{"formula": "FeCuGa", "sg": "P63/mmc", "xc": "r2SCAN", "B_0 [GPa]": 142}
{"formula": "Li6Ni2MnSc2VMo4O16", "sg": "P222", "xc": "r²SCAN+U", "B_0 [GPa]": 145}